First-principles data

## ZrLaNaO₄ (P4/nmm, tetragonal)
DFT-r2SCAN results
remark: doubtful
hole mass (harmonic mean over directions): 5.700 m_e

## HgCaF₄ (P4/mmm, tetragonal)
DFT-r2SCAN results
remark: doubtful
hole mass (harmonic mean over directions): 4.846 m_e

## AlGa₂Sc₂N₅ (R3m, rhombohedral)
DFT-r2SCAN results
hole mass (harmonic mean over directions): 0.740 m_e

## La₂SrS₂H₄ (I4/mmm, tetragonal)
PBEsol+D3(BJ)+SOC results
hole mass (harmonic mean over directions): 0.387 m_e
shear modulus (Hill average): 47.48 GPa
Young's modulus (Hill average): 116.7 GPa
elastic constant C11: 155.7 GPa
elastic constant C12: 52.41 GPa

## InCdPSe (R3m, rhombohedral)
LMBJ results
hole mass (harmonic mean over directions): 0.287 m_e

## InKMg₂S₄ (I4̄2m, tetragonal)
r2SCAN+D4 results
remark: doubtful
hole mass (harmonic mean over directions): 1.133 m_e

## SrBa2Br5Cl (Cm)
DFT-PBEsol results
remark: doubtful
hole mass (harmonic mean over directions): 0.885 m_e

## HgMgSi₂P₄ (I4̄, tetragonal)
DFT-r2SCAN results
remark: doubtful
hole mass (harmonic mean over directions): 0.402 m_e

## SnCa₂Se₃ (P3̄m1, trigonal)
MVS results
hole mass (harmonic mean over directions): 0.450 m_e

## Zr3Pt3GeSi2 (Imm2)
GLLB-SC results
hole mass (harmonic mean over directions): 0.435 m_e

## CdPbSe₂ (Pmc2₁, orthorhombic)
OFR2 results
hole mass (harmonic mean over directions): 0.590 m_e

## In3BP3As (Amm2)
DFT-r2SCAN results
hole mass (harmonic mean over directions): 0.113 m_e